Simulation summary

Formula & Functional & Al-F distance in the transition state (breaking bond) [Å] & Magnitude of the transition state's imaginary frequency (rigid slab) [cm-1] & Net Bader charge on the adsorbate in the transition state [e] & Zero-point correction to the forward barrier [eV] \\
\hline
the reaction AlCl2F* → AlCl2* + F* on Al-terminated D023-ZrAl3(110) & rev-vdW-DF2 & 3.19 & 75 & -1.57 & -0.02 \\